K2SeBr4 (space group I4/mmm) was studied in r²SCAN+rVV10, where its me* in the ab plane equals 0.42 m₀ and its electron effective mass along c equals 14 m₀.